Calculated properties

Cd5Hg3S8 (P3m1) | PET-OMat-S (machine-learned potential) (remark: without LO-TO splitting) | top zone-centre optical mode: 278 1/cm
YHBrI (P6_3mc) | PET-OMAD-S+D3(BJ) (machine-learned potential) (remark: without LO-TO splitting) | top zone-centre optical mode: 1059 1/cm
Sc3Zr2TiCo6 (Cmmm), +1.2% (001) biaxial strain | r²SCAN (remark: doubtful; without LO-TO splitting) | top zone-centre optical mode: 289 1/cm
ScInSe2 (Amm2) | r²SCAN (remark: without LO-TO splitting) | top zone-centre optical mode: 218 1/cm